First-principles data

Task: estimate the dielectric-dependent r2SCAN hybrid on r2SCAN geometries result for substitutional Fe on the Ge site at a perfect screw dislocation in Ge in Fd$\bar{3}$m (Burgers vector 1/2⟨110⟩, line along ⟨110⟩, core structure: glide set, reconstructed with a double period, one defect per 16.1 Å of line) (remark: the same calculation in r2SCAN missed its lab check in Si; an electronic state is unsure).
Answer: defect–dislocation binding energy for q = -1, positive for attraction 0.76 eV

Task: estimate the r²SCAN result for Sn on Ga's site at the Ga core of the perfect 60° dislocation in GaAs in F-43m (Burgers vector 1/2⟨110⟩, line along ⟨110⟩, glide plane (111), core structure: glide set, with a 5/7 ring and a single period, one defect per 16.0 Å of line) (remark: this method missed its lab check in Si; includes the potential of a charged line, which depends on the cell).
Answer: segregation energy from the bulk (charge state +1) to the dislocation core (charge state -1), Fermi level at mid-gap, sign chosen so that positive means attraction 0.39 eV and defect–dislocation binding energy for q = +1, positive for attraction 0.11 eV

Task: estimate the r²SCAN result for O on C's site at the perfect screw dislocation in SiC in F-43m (Burgers vector 1/2⟨110⟩, line along ⟨110⟩, core structure: glide set, reconstructed with a double period, one defect per 12.3 Å of line) (remark: this method missed its lab check in Si).
Answer: defect–dislocation binding energy for q = +2, positive for attraction 2.02 eV, defect–dislocation binding energy for q = +1, positive for attraction 2.76 eV and defect–dislocation binding energy for q = 0, positive for attraction 3.23 eV

Task: estimate the r²SCAN result for argon interstitial at the 90° Shockley partial in Si in Fd$\bar{3}$m (Burgers vector 1/6⟨112⟩, line along ⟨110⟩, glide plane (111), core structure: glide set, with the double-period reconstruction, one defect per 15.4 Å of line) (remark: this method missed its lab check).
Answer: binding energy to the dislocation (positive = attractive) at a Fermi level 0.07 eV above the VBM 2.95 eV and binding energy to the dislocation (positive = attractive) at a Fermi level 0.59 eV above the VBM 3.09 eV

Q: What does HSE06 on r2SCAN geometries give for Zn on Ga's site at the P core of the Lomer edge dislocation in GaP in F-43m (Burgers vector 1/2⟨110⟩, line along ⟨110⟩, glide plane (001), core structure: 5/7 ring, one defect per 15.4 Å of line) (remark: the same calculation in r2SCAN missed its lab check in Si; includes the potential of a charged line, which depends on the cell; the crystal between the cell's cores is strongly sheared)?
A: The defect–dislocation binding energy for q = -1, positive for attraction is 0.84 eV.

Q: What does HSE06 on r2SCAN geometries give for P on N's site at the threading edge (a-type) dislocation in GaN in P63mc (Burgers vector 1/3⟨11-20⟩, line along [0001], glide plane (1-100), core structure: 8 ring, one defect per 10.4 Å of line) (remark: the same calculation in r2SCAN missed its lab check in Si; the clean core has a lower form, which was corrected for; the core shifts or is rebuilt, so it depends on the defects' spacing)?
A: The binding energy to the dislocation (positive = attractive) at a Fermi level 0.65 eV above the VBM is 4.61 eV and the binding energy to the dislocation (positive = attractive) at a Fermi level 2.84 eV above the VBM is 3.73 eV.